1. trigonal FeInPbF6 (P3m1, #156): DFT-HSE06 largest local spin magnetic moment μ_spin 4.224 μB
2. monoclinic CoB2O4 (C2/c, #15): PBEsol+SOC (remark: not the ground state) largest local spin magnetic moment μ_spin 2.600 μB, maximum magnitude of the site-projected orbital moment 0.141 μB
3. tetragonal MoCs2Br5 (P4/mmm, #123): vdW-DF2 (remark: not the ground state) largest local spin magnetic moment μ_spin 2.455 μB
4. Rb4IrO4 (C2/m): DFT (LDA) largest local spin magnetic moment μ_spin 1.538 μB
5. monoclinic VZrSi2O7 (C2, #5): DFT-r2SCAN largest local spin magnetic moment μ_spin 2.388 μB
6. SrMnSn (P4/nmm), on the lattice of BaMnSn: DFT-r2SCAN largest local spin magnetic moment μ_spin 4.426 μB
7. Cu2FeBr4 (I-42m): BEEF-vdW largest local spin magnetic moment μ_spin 3.351 μB
8. monoclinic MnCaS2O8 (C2/m, #12): r2SCAN0 largest local spin magnetic moment μ_spin 4.460 μB